Task: estimate the DFT (r2SCAN) result for antimony-121 Mössbauer spectra of Zr2Sb (P-62m).
Answer: ⟨δ⟩ relative to InSb 2.29 mm/s